First-principles data

- KNO in Cmce: r2SCANh formation energy -0.79 eV per atom
- EuCo₂Os₂B₄ in P4̄, No. 81: PBE largest atomic moment 6.51 μB, magnetisation 0.00 T, size of the spin polarisation at Fermi level 0.0 %, lead of parallel spins over the best other order -1 meV per magnetic atom